Simulation summary

Cu4Ba3P4 (space group P-3m1, No. 164), neutral B_i defect, 33-atom cell, μi = μi(pure element) by r2SCAN+SOC (remark: doubtful: it includes the strain energy of another functional's geometry) → formation energy 0.25 eV
ordered Ba1.5Sr0.5LaO3 (space group C2, No. 5) by TM → density of states within about 0.4 eV of the Fermi level 0.271 states/eV per atom
BaNiO2 (space group P3121) by GGA-PBEsol → elastic Debye temperature 308.3 K
TiNaCs2F6 (space group Fm-3m, No. 225), neutral Ti_i defect, 30-atom cell, μi = μi(pure element) by HSE (remark: doubtful: it includes the strain energy of another functional's geometry) → formation energy 5.07 eV
Ga3InCu (space group P2_1/m, No. 11), (100) facet, t_film = 11.9 Å by DFT-LDA → work function 4.32 eV
La2PtAl3 (space group R-3m), Zn substituting for Al, 1 in 12 by HSE → density of states within about 0.4 eV of the Fermi level 0.461 states/eV per atom
CuAgScY (space group F-43m, No. 216) by GGA-PBEsol → volume 19.9 Å³ per atom
KInSbH (space group R3m) by HSE → lattice constant a 4.568 Å, lattice constant c 19.55 Å, density 3.900 g/cm³, mean distance to the nearest neighbour 2.332 Å, shortest distance between two atoms 1.825 Å
Cu3Ni2Ba (space group Cmcm, No. 63), neutral V_Ba defect, 24-atom simulation cell by HSE → density of states within about 0.4 eV of the Fermi level 0.376 states/eV per atom
Sc2Te3 (space group Fddd, No. 70), (001) facet, t_film = 6.1 Å by DFT-LDA → ionization potential 5.10 eV
Al6Pt2WNb3 (space group R3m, No. 160) by MACE-MPA-0 (machine-learned potential) → volume 15.3 Å³ per atom
PtBaP2 (space group P2/m, No. 10), neutral V_Ba defect, 32-atom cell, μi = μi(pure element) by GGA-PBEsol → formation energy 3.42 eV
IrSiTe (space group P2_1/c, No. 14) by PET-OMAD-S+D3(BJ) (machine-learned potential) → volume 18.6 Å³ per atom
Fe2Na2OSe2 (space group I4/mmm, No. 139), (100) facet, t_film = 4.0 Å by GGA-PBEsol → work function 3.52 eV
InRh2Nb2Sb (space group I-42d, No. 122) by PET-OMAD-S (machine-learned potential) → elastic constant C44 64.72 GPa, Poisson's ratio (Hill average) 0.313, longitudinal speed of sound in a polycrystal 5.161 km/s, transverse speed of sound in a polycrystal 2.695 km/s, elastic Debye temperature 335.6 K
CrF5 (space group Pbcm, No. 57), O_F defect (site 3 of 4), substitution level 1/20 by r²SCAN → net spin moment of the cell 3 μB, largest spin moment on one atom 0.881 μB